Calculated properties

At the HSE06 level, the (100) surface of Pd2InSb [P21/c] (7.9 Å film) shows a computed Eg of 0.00 eV.
At the rVV10 level, the Te_Se defect (site 3 of 4) in Nb2WReSe8 (niobium tungsten rhenium selenide) [Pmm2] (on 1 of 16 sublattice sites) shows a unit-cell edge length a of 3.464 Å, a lattice parameter b of 12.96 Å, a length of lattice vector c of 5.936 Å, an average nearest-neighbor distance at the 3-coordinate dopant site of 2.774 Å and a relative change in volume per atom of 1.560 %.
According to PBEsol, Ba2SrIn intermetallic [P4mm] has an electronic density of states near the Fermi level (within about 0.4 eV) of 1.189 states/eV per atom.
According to PBEsol, Ni3Ag6InSb (nickel silver indium antimonide) [Cm] has an average distance between In and its 12 nearest neighbours of 2.818 Å and an average distance between Sb and its 12 nearest neighbours of 2.836 Å.